## Fe-substituted polar orthorhombic HfO₂ with Fe on 18.8% of cation sites and 4.69% of the O sites vacant to compensate it, fully relaxed, single Hf₂₆Fe₆O₆₁ SQS
LDA results
remark: not checked against measurements
lattice parameter a: 5.133 Å
cell parameter b: 4.958 Å
c-axis lattice constant: 4.984 Å

## TiO₂ (rutile), (100) film strained 25% of the way to the lattice of IrO2, space group P42/mnm, the ideal rutile cell's axes
LDA results
remark: not checked against measurements
lattice parameter a: 4.522 Å
unit-cell edge length b: 4.524 Å
c lattice parameter: 2.974 Å
volume per f.u.: 30.42 Å^3